Simulation summary

* Os substitutional at the W site of freestanding single-layer 2H-WSe2: HSE06 (remark: a hybrid suits the metal reservoir poorly; not checked against measurements) formation energy for charge state q = 0, with μ_Os from hexagonal close-packed Os and μ_W from body-centered cubic W 2.53 eV
* an adatom of O on free-standing monolayer 2H-MoS2: r2SCAN+rVV10 (remark: not checked against measurements) formation energy for charge state q = 0, with O2 gas as the source -0.57 eV
* S on W's site in free-standing monolayer WS2 (2H) under 4% biaxial tension: r2SCAN+rVV10 (remark: not checked against measurements) formation energy when neutral (from α-S and bcc W) 5.08 eV, zero-charge formation energy in W-rich growth conditions 6.28 eV, zero-charge formation energy in S-rich growth conditions 2.69 eV